GGA-PBE gives an AuCuSn2(11-20) slab in #187 (8.6 Å thick) an electron work function of 4.37 eV. DFT-LDA gives the (100) surface of MnFeNi2 in I-4m2 (7.0 Å film) (remark: not the ground state; doubtful) an electron work function of 4.90 eV. GGA-PBEsol predicts that an iodine atom occupying a tellurium lattice site in a sheet of BiSbSe2Te (25% I doping) has an electron work function of 4.63 eV. GGA-PBE predicts that a CaF2-type nickel disilicide(111) slab (15.6 Å thick) has an electron work function of 4.58 eV. Experimentally, NiSi2 (Fm-3m) has a work function of 5.03 eV. GGA-PBEsol gives a beta-cobalt(001) slab (19.1 Å thick) an electron work function of 4.79 eV. When Co (fcc, Fm-3m) is measured, the work function is 5 eV. r²SCAN gives a W6Mo(110) slab in #12 (8.6 Å thick) an electron work function of 4.59 eV. r²SCAN gives a CsCl-type SiCo(110) slab (9.8 Å thick) (remark: doubtful) an electron work function of 4.85 eV. When SiCo (P213) is measured, the work function is 4.87 eV (polycrystal). GGA-PBEsol gives an ordered NbAs0.5P0.5(010) slab in #44 (6.8 Å thick) an electron work function of 4.68 eV. GGA-PBE gives a neutral niobium vacancy in a sheet of NbSe2 (niobium diselenide) (36 atoms/cell) an electron work function of 5.54 eV. GGA-PBE gives a NbW(100) slab in #65 (9.7 Å thick) an electron work function of 3.85 eV. GGA-PBE gives an ordered Sn0.5Ge0.5(11-20) slab in #194 (8.2 Å thick) an electron work function of 4.36 eV. DFT-LDA gives an orthorhombic platinum silicide(001) slab in #62 (14.8 Å thick) an electron work function of 4.94 eV. Experiment gives PtSi (Pnma) a work function of 5.4 eV (approximate mid-value of reported values).